Computed values

MS-B86bl gives a rhombohedral Ag₂CaLi₂P₂(10-11) slab (R-3m) (t_film = 10.9 Å) a CBM depth below vacuum of 2.93 eV.
r2SCAN gives a rhombohedral Mg₂STe₄Zn₃(11-20) slab (R3m) (t_film = 8.6 Å) a CBM depth below vacuum of 3.09 eV.
r²SCAN+rVV10 gives a tetragonal BrCl₅PtTl₂(1 0 0) slab (I4mm) (t_film = 6.9 Å) an ionization energy of 7.12 eV.
r2SCAN predicts that a rhombohedral GaNTi₂(11-20) slab (R3m) (t_film = 4.4 Å) has an average distance from each atom to its closest neighbor of 2.139 Å, a slab thickness between the outermost nuclei of 2.890 Å and a closest atom–atom distance of 1.912 Å.
r2SCAN predicts that tetragonal Ga₃Mn (P4₂/mnm) has a total magnetic moment per atom of 0.25 μ_B/atom.
PBEsol gives orthorhombic F₆Pb₂Sr (Immm) an incompressibility of 75 GPa.
HSE06 predicts that Fe at the Au position in orthorhombic AlAu (Pnma) (12.5% Fe doping) (remark: doubtful: it relaxed to a cell whose proportions differ from the given one's by over 8%) has a DOS near EF (about ±0.4 eV) of 0.183 states/eV per atom, a spin polarization P close to the Fermi level of -8.88 %, a net spin magnetisation per cell of 2.816 Bohr magnetons and a maximum spin magnetic moment on a single atom of 2.953 Bohr magnetons.
r2SCAN predicts that Mn substituting for Co in CaCo2BP (I4mm) (1 in 10) has a length of lattice vector a of 3.623 Å, a cell parameter along the c axis of 10.27 Å, a mean dopant–neighbour distance over the 4 closest atoms of 2.066 Å and a relative change in volume per atom of 0.392 %.
PET-MAD-S 1.6 (machine-learned potential) gives monoclinic AgAu₃Ba₃In₂ (Cm) a polycrystalline transverse sound velocity of 1.393 km/s and a Debye characteristic temperature from elastic data of 150.5 K.
r2SCAN predicts that MnRhTe (F-43m) has a total magnetic moment per atom of 1.36 μ_B/atom.
HSE06 gives K at the La position in tetragonal LaPd₄Se₂ (P4₂/mnm) (1 in every 4 substituted) a DOS near EF (about ±0.4 eV) of 0.400 states/eV per atom.
PET-OMat-S (machine-learned potential) predicts that a neutral Te vacancy (5-fold site) in Ca6LaTe8 (I4/mmm) (30-atom cell, from the pure elements) has an E_f of 0.92 eV.